DFT results

α-cristobalite SiO2(101) with 4.9 single silanols per nm², band of the bend of OH bonded to Si (mixed with the Si-O stretch of OH bonded to Si; motion of the slab's own bonds; one mode per cell) at the reacting site after the step O-HfBr3* + H → O-HfBr2* + HBr (earlier: HfBr4 binds at O-H and loses Br as HBr), 1.6 nm² cell by r²SCAN+rVV10 (remark: the product may have lower forms) -> contribution of the assigned motion to the band 46 %